Calculated properties

Within r2SCAN meta-GGA, monoclinic Sc₈PtCu₂ (C2/m) is found to have a states at Fermi level with spin-orbit coupling of 0.51 per eV per atom and a cohesive energy with spin-orbit coupling of 4.47 eV/atom.
Within r2SCAN meta-GGA, tetragonal Fe₂PtAl (P4/mmm) is found to have a states at Fermi level with spin-orbit coupling of 0.58 per eV per atom and a cohesive energy with spin-orbit coupling of 4.95 eV/atom.
tetragonal Zr₆IrPd (I4/mmm) was studied in r2SCAN meta-GGA, where its states at Fermi level with spin-orbit coupling equals 0.89 per eV per atom.
trigonal Ni₂InTe₃ (P3̄m1) was studied in r2SCAN+rVV10, where its states at Fermi level with spin-orbit coupling equals 0.42 per eV per atom.